| Crystal | Case | Functional | Remark | log₁₀(D/m² s⁻¹) at 25 °C | log₁₀(D/m² s⁻¹) at 100 °C | log₁₀(D/m² s⁻¹) at 400 °C |
|---|---|---|---|---|---|---|
| one additional Cl atom incorporated in an amorphous W2N matrix | averaged over structural models, excluding tunneling | r2SCAN + harmonic transition-state theory | not checked against measurements; the glass itself settled at a site, which makes this unsure; a cell of the glass isn't fully settled; the settled glass's own saddles weren't calculated, which makes the barrier unsure; a most stable site has a host atom moved to another place, and a lower one may have been missed; an unconverged hop may be higher; the glass itself settled at a saddle, which makes this unsure; leaves out a cell with no converged saddle; for H in metallic glasses such barriers are mostly above the measured ones; a learned potential made the glass; may be off by several orders of magnitude | -74.9 | -61.3 | -37.1 |